First-principles data

With r2SCAN+rVV10, we obtain for a shorted capacitor of wurtzite Al0.67Sc0.33N (0001) between Pt(111) electrodes (8 cation planes thick, ordered alloy with zigzag chains of the rarer cation, fcc Pt strained to fit the film, abrupt single-domain model, with Sc in place of all the outermost cations at its top interface, polarized toward the top interface, at the interface that the polarization points away from) (remark: not checked against measurements) an areal density of Al(film)–Pt(electrode) contacts of 21.7 per nm², a minimum d(Al–Pt) across the interface (film Al, electrode Pt) of 3.02 Å and an average Al(film)–Pt(electrode) contact distance of 3.06 Å.